Simulation summary

Formula & System & Method & Remark & Harmonic Gibbs free energy of adsorption at 10 Pa and 200 °C [eV] & Harmonic Gibbs free energy of adsorption at 10 Pa and 300 °C [eV] & Harmonic Gibbs free energy of adsorption at 10 Pa and 400 °C [eV] \\
\hline
Ni(tmeda)Cl2 adsorbed on Al-terminated Ni2Al3(10-11) & tmeda: tetramethylethylenediamine & r2SCAN+rVV10//rev-vdW-DF2 & the same calculation in rev-vdW-DF2 missed its lab check on binding energies; may be bound too weakly, as this method favours another spin & -3.12 & -2.85 & -2.57 \\
AlF(N(CH$_3$)$_2$)2 adsorbed on the mixed Al–Ru termination of RuAl(110) & - & rev-vdW-DF2 & this method missed its lab check on binding energies & -1.33 & -1.02 & -0.71 \\
AlH3(N(CH3)3) adsorbed on Al/Cu-terminated η2-CuAl(001) (axes b < c < a) & - & optB88-vdW//rev-vdW-DF2 & the same calculation in rev-vdW-DF2 missed its lab check on binding energies & -0.76 & -0.48 & -0.20 \\
Al(CH$_3$)$_2$Cl/Rh(100) adsorption system & - & optB88-vdW//rev-vdW-DF2 & the same calculation in rev-vdW-DF2 missed its lab check on binding energies; some starts fell apart, so it may be short-lived & -0.77 & -0.49 & -0.21 \\
Co(acac)3 adsorbed on Co/Si-terminated CoSi2(110) & acac: acetylacetonate & optB88-vdW//rev-vdW-DF2 & the same calculation in rev-vdW-DF2 missed its lab check on binding energies & -0.21 & 0.18 & 0.57 \\
CH$_3$NH$_2$ on Al-terminated NiAl(100) & - & rev-vdW-DF2 & this method missed its lab check on binding energies & -0.21 & 0.04 & 0.28 \\
atomic I adsorbed on Al/Cu-terminated θ-CuAl2(101) & - & RPBE//rev-vdW-DF2 & the same calculation in rev-vdW-DF2 missed its lab check on binding energies & -1.41 & -1.21 & -1.01 \\
Al(MeCp) adsorbed on Al-terminated D023-ZrAl3(110) & - & optB88-vdW//rev-vdW-DF2 & the same calculation in rev-vdW-DF2 missed its lab check on binding energies & -0.51 & -0.25 & 0.01 \\